MACE-MPA-0+D3(BJ) (machine-learned potential) run on rhombohedral Sc₂YAlO₆ (space group R3) (remark: without LO-TO splitting) finished: highest-frequency Γ mode without LO–TO splitting = 649 cm-1